Calculated properties

DFT-LDA predicts that rhombohedral Ge3Si3N8 (space group #146) has a K_0 of 235 GPa.
PET-MAD-S 1.6 (machine-learned potential) predicts that tetragonal Ge3C (space group #115) has a K_0 of 103 GPa.